We ran ωB97M-V/SMD//B3LYP-D4 on the cleavage of the Si-O bond of SiH2(SiH3)-OH, a cluster model of silicon, by H₂O in aqueous solution (associative pathway in pure water, 3 extra explicit H2O) (remark: this method missed its lab check) and found that its Gibbs energy barrier at 25 °C (largest rise from the reactants or any minimum reached first) is 95.7 kJ/mol and its log10 of the Eyring rate per bond in s⁻¹ (25 °C, in pure water) is -4.0. We ran r2SCAN+rVV10 on the reaction O-Y(MeCp)2* + H2O → O-Y(MeCp)(OH)* + MeCpH (co-reactant's ligand exchange; following O-H* + Y(MeCp)3 → O-Y(MeCp)2* + MeCpH; the grafted Y is bonded to one O and one OH of the surface) on α-cristobalite SiO2(101) with 4.9 single silanols per nm² (1.63 nm² cell) and found that its Y-O distance at the transition state (a bond that the reaction forms) is 2.22 Å, its H-O distance at the transition state (a bond that the reaction forms) is 1.44 Å, its H-C distance at the transition state (a bond that the reaction forms) is 1.27 Å, its O-H distance at the transition state (a bond that the reaction breaks, shorter of two) is 1.05 Å, its O-H distance at the transition state (a bond that the reaction breaks, longer of two) is 1.40 Å and its Y-C distance at the transition state (a bond that the reaction breaks, shortest of 5) is 2.69 Å. We ran r2SCAN+rVV10//rev-vdW-DF2 on C2H5/Ru(0001) with 1.9 EtCp nm⁻² preadsorbed (cell cross-section 1.59 nm^2) (remark: the same calculation in rev-vdW-DF2 missed its lab check on clean surfaces) and found that its formation energy (against CH4(g) and H2(g)) is 1.12 eV. We ran TASK on r2SCAN+rVV10 geometries on an orthorhombic (Pca2_1) ZrO2(001) ferroelectric capacitor with W(110) electrodes at zero bias (8 cation planes thick, bcc W strained to fit the film, abrupt single-domain model, polarization counted from cubic fluorite, with 1 O removed for each outermost cation at its top interface, polarized away from the top interface) (remark: not checked against measurements) and found that its shift of the top interface's electron barrier from the stoichiometric interface's is -0.33 eV. When a surface Al atom (bonded to 5 O, and to F of the adsorbate; 1.6 Å below the adsorbate-free surface's top heavy atom) beside reacted HF (split into F (on Al) and H (on O)) on hydroxylated α-Al2O3(1-102) substrate with 4.1 × 10¹⁴ terminal and 4.1 × 10¹⁴ bridging OH groups per cm² (surface coverage 0.82 nm⁻²) is calculated with r2SCAN ΔSCF on r2SCAN+rVV10 geometries (remark: its lab check passed, but had no case like this; its calibration, in a metal, may not carry over; other products may be lower), the core-level Al 2p3/2 binding energy (from the vacuum level of the adsorbate-free surface, calibrated to one measured line) is 79.35 eV. We ran DD-PBE0 on HSE06 geometries on the (Ta_{Hf} + N_{O}) complex in HfZrO4 (hafnium zirconium oxide) (Pc) (polar orthorhombic phase, Hf and Zr in alternate (001) planes, charge +1, spin 1/2, on the O site with 2 Hf and 1 Zr at a mean 2.11 Å, about C1 symmetry, nucleus: O with 1 Ta at 2.07 Å, 1 Hf at 2.08 Å and 1 Zr at 2.20 Å, 2.64 Å from the atom with the most spin) (remark: this charge is never the stable one) and found that its isotropic ¹⁷O hyperfine coupling a is -7.68 MHz, its axial ¹⁷O hyperfine coupling b (A∥ = a + 2b) is -6.65 MHz, its quadrupole coupling eQVzz/h of ¹⁷O is 1.84 MHz and its net spin on the atom (in its Voronoi cell) is 0.037 electrons. We ran LAK on r2SCAN geometries on an O atom (bonded to 3 In and 1 Ga; 2.57 Å from the defect) at an O vacancy (charge 0; the missing O was bonded to 2 In and 1 Ga; nearest metals Ga at 1.5 Å, In at 1.9 Å, In at 2.4 Å, In at 3.2 Å and Ga at 3.3 Å) in amorphous InGaO_x (In/Ga = 2/1) (remark: such values missed their lab check; a learned potential made the glass; the sign means little, as η is near 1) and found that its quadrupole coupling C_Q of ¹⁷O is 1.75 MHz. When a Cl atom (in CH3AlCl; bonded to Al, and to Hf of the surface; accepting an H bond from O) of the adsorbed product of the step O-H* + AlMe2Cl → O-AlMeCl* + CH4 on hydroxyl-covered monoclinic HfO2(001) with a bridging OH density of 7.6 × 10¹⁴ cm⁻² (surface coverage 0.95 nm⁻²) is calculated with r2SCAN+rVV10 (remark: the product may have lower forms), the bond length Cl-Al is 2.36 Å, the bond length Cl-Hf (to the surface) is 2.68 Å, the hydrogen-bond length from H to its acceptor (accepted from O) is 2.34 Å and the height above the adsorbate-free surface's top heavy atom is 1.2 Å. We ran harmonic transition-state theory on r2SCAN+rVV10//rev-vdW-DF2 on the loss of the CH3CH(CH3)NC(CH3)NC(CH3)CH3 ligand from Ni(CH3CH(CH3)NC(CH3)NC(CH3)CH3)* to give Ni* + CH3CH(CH3)NC(CH3)NC(CH3)CH3* on the Al termination of NiAl(100) (remark: the same calculation in rev-vdW-DF2 missed its lab check on barriers; an earlier saddle may be higher) and found that its log10 of the forward rate constant in s⁻¹ (200 °C) is -1.1, its log10 of the forward rate constant in s⁻¹ (300 °C) is 1.2, its log10 of the forward rate constant in s⁻¹ (400 °C) is 2.9 and its log10 of the backward rate constant in s⁻¹ (300 °C, per site at unit coverages) is 0.3. When one Kr atom in amorphous hydrogenated silicon carbonitride (a-SiCN:H) containing 21 at.% hydrogen (Si46N32C26H28 model) (at one cell's bottleneck, in a ring of 10 Si, 7 C and 3 N atoms, centred 1.73 Å from the nearest atom of the undisturbed glass, closest contact Kr to H 2.34 Å, at the transition state) is calculated with r2SCAN+rVV10 (remark: the glass is a bond-switching model), the Bader charge of Kr is 0.00 e, the largest displacement of an atom of the glass is 0.84 Å and the strain energy of the glass is 0.68 eV. We ran HSE06 on r2SCAN+rVV10 geometries on wurtzite AlN with an aluminum vacancy at a 180° domain wall on the (21-30) plane (array of kinks spaced 2.5 cells apart on an IDB*, wall moves as the kinks move, defect of charge -3, wall area 123 Å²/defect) (remark: not checked against measurements) and found that its barrier for the same area of wall without the defect is 1.497 eV. When the (Sn_{Si} + Pt_{Si}) complex in diamond cubic Si (charge -1, spin 1/2, about C1 symmetry, nucleus: Si with 4 Si at 2.36 to 2.37 Å, 3.83 Å from the atom with the most spin, mean of 2 alike) is calculated with r2SCAN on HSE06 geometries (remark: sensitive to the k-mesh; rough, as it's sensitive to the k-mesh; the isotropic part lacks core polarization), the isotropic ²⁹Si hyperfine coupling a is -36.9 MHz and the axial ²⁹Si hyperfine coupling b (A∥ = a + 2b) is -3.44 MHz. When vacancy-assisted Os migration in TaC (tantalum carbide) (Fm-3m) (C-substitutional, in a pair with V_C, rich limits at Δμi = 0 or zero vacancy formation energy, whichever is reached first, without other compounds) is calculated with optB86b-vdW on r2SCAN geometries (remark: the same calculation in r2SCAN missed its lab check; diffusion in real samples may be far faster), the activation energy of diffusion with equilibrium vacancies (Ta-rich) is 2.53 eV and the activation energy of diffusion with equilibrium vacancies (C-rich) is 3.13 eV. We ran transition-state theory on rev-vdW-DF2 with r2SCAN+rVV10's prefactor on a single Pd adatom on bare TiC(100) (remark: the same calculation in r2SCAN+rVV10 missed its lab check on barriers) and found that its rate per path of hopping in the easiest direction (25 °C) is 4e+07 s⁻¹, its rate per path of hopping in the easiest direction (100 °C) is 2.7e+08 s⁻¹, its rate per path of hopping in the easiest direction (250 °C) is 2.4e+09 s⁻¹ and its rate per path of hopping in the easiest direction (400 °C) is 7.9e+09 s⁻¹. We ran r2SCAN+rVV10 on bare TaN(100) in the cubic structure following hydrogen adsorption, 5.2 × 10¹⁴ cm⁻² H added (0.77 nm^2 surface supercell) (remark: r2SCAN+rVV10's magnetism here may be an artefact; the slab may be too thin; the starting surface has a lower form) and found that its mean Bader charge before the modification (surface Ta bonded to 1 H of the added atoms) is 1.90 e, its mean Bader charge after the modification (surface Ta bonded to 1 H of the added atoms) is 2.10 e, its mean length of the intact back bonds to N before the modification (surface Ta bonded to 1 H of the added atoms) is 2.189 Å and its mean length of the intact back bonds to N after the modification (surface Ta bonded to 1 H of the added atoms) is 2.214 Å. When the gas-phase dissociative electron attachment e⁻ + Ge(OMe)4 → Ge(OMe)3 + OCH3⁻ is calculated with CCSD(T)//ωB97X-D3(BJ) (remark: not checked against measurements), the thermochemical threshold energy at 0 K is 2.53 eV.